elemental silicon [Fd-3m], interstitial F at the perfect 60° dislocation, Burgers vector 1/2⟨110⟩, line along ⟨110⟩, glide plane (111), core structure: glide set, with a 5/7 ring and its core atoms paired along the line, one defect per 15.4 Å of line; DFT (r2SCAN); distance between F and its closest neighboring atom at the core, charge +1 1.83 Å; Löwdin charge on F at the dislocation core in charge state +1 -0.42 e; distance of the lowest-energy site from the dislocation core centre, charge state +1 3.1 Å; excess Voronoi volume of its most stable site in the clean dislocation core, for charge state +1 7.3 %